Computed values

The (110) surface plane of Mg-La-Al compound MgLa$_3$Al$_2$ [No. 123] (5.3 Å film) was studied in DFT-PBEsol, where its calculated energy band gap equals 0.00 eV.
Within DFT-HSE06, the Ru$_\text{Ge}$ defect (site 5 of 6) in GeS$_2$ [No. 7] (1 in 12) is found to have a calculated maximum gap around the Fermi energy of 1.883 eV and a calculated energy separation between the highest filled and lowest empty states of 1.883 eV. In experiments on undoped GeS2 (amorphous), the optical gap is 3.07 eV.
Within DFT (LDA), the Mg$_\text{Al}$ defect (3-fold site) in Ba-Sr-In-Al compound BaSr$_4$InAl$_5$ [No. 187] (1 in 20) is found to have a DOS within ~0.4 eV of E$_F$ of 0.587 states/eV per atom.
the Mg-Pt-Ga compound Mg$_6$PtGa$_2$ [No. 189] was studied in PET-OMat-S (machine-learned potential), where its elastic tensor component C$_{44}$ equals 26.10 GPa, its VRH Poisson's ratio equals 0.271, its longitudinal wave velocity of the polycrystalline aggregate equals 4.512 km/s, its transverse elastic wave velocity in the polycrystal equals 2.530 km/s and its Θ$_D$ (elastic) equals 311.3 K.
Within MACE-MPA-0 (machine-learned potential), PtNiSb4 [P2/m] is found to have a G$_{Hill}$ of 44.50 GPa, an isotropic Young's modulus in the Voigt–Reuss–Hill (VRH) scheme of 115.5 GPa, a VRH Poisson's ratio of 0.298, a longitudinal wave velocity of the polycrystalline aggregate of 4.162 km/s, a transverse elastic wave velocity in the polycrystal of 2.232 km/s and a Θ$_D$ (elastic) of 261.1 K.
Within GW (G₀W₀@HSE06), AlInV$_2$O$_8$ (aluminum indium vanadium oxide) [No. 12] is found to have a calculated energy band gap of 5.65 eV.
Within DFT-HSE06, the (100) surface of Mn2Fe5Co [I4mm] (3.9 Å film) (remark: doubtful) is found to have a work function Φ of 4.57 eV.
Within PBEsol+DMFT, NaLiMnI$_3$Br [No. 1] is found to have a calculated energy band gap of 4.59 eV.
The (10$\bar{1}$0) surface plane of GaAl$_2$C (gallium aluminum carbide) [No. 194] (13.2 Å film) was studied in DFT (LDA) (remark: doubtful: it includes the strain energy of another functional's geometry), where its surface formation energy equals 1.51 J/m2.
Within DFT-r2SCAN, the Ta-Mo compound Ta$_2$Mo$_3$ [No. 166] is found to have a ΔE$_f$ of -0.19 eV/atom.
Within r2SCAN+rVV10, the neutral v$_\text{Ge}$ defect in Co$_2$GaGe (cobalt gallium germanide) [No. 225] (32-atom cell, from the pure elements) (remark: doubtful) is found to have a formation energy E$_f$ of 1.39 eV.
Within DFT-r2SCAN, the Au$_\text{Pd}$ defect in Ba-La-Pd-Ga compound BaLaPd$_2$Ga$_2$ [No. 164] (1 in 8) is found to have a DOS within ~0.4 eV of E$_F$ of 0.788 states/eV per atom.
The (110) surface plane of Fe$_5$O$_8$ (iron oxide) [No. 12] (14.3 Å film) was studied in DFT-HSE06 (remark: doubtful: the run may have ended in a false, metastable or unconverged electronic or spin state), where its DOS within ~0.2 eV of E$_F$ equals 0.094 states/eV per atom, its spin polarisation near the Fermi level equals 95.12 % and its maximum spin magnetic moment on a single atom equals 4.158 μB.
Within DFT-PBEsol, Ta$_6$Fe$_7$ μ phase is found to have a DOS within ~0.4 eV of E$_F$ of 1.070 states/eV per atom, a spin polarisation near the Fermi level of -9.15 % and a maximum spin magnetic moment on a single atom of 1.328 μB.
The Sn$_\text{P}$ defect (next to 3 Al and 1 Ga) in Ga$_2$AlPSb$_2$ [No. 1] (1 in 6) was studied in DFT (LDA) (remark: doubtful: it includes the strain energy of another functional's geometry), where its ΔE$_{sub}$ equals 1.37 eV.
Within rev-vdW-DF2, W$_4$Se$_2$STe$_5$ [No. 8] is found to have an atomic volume of 23.5 Å³ per atom.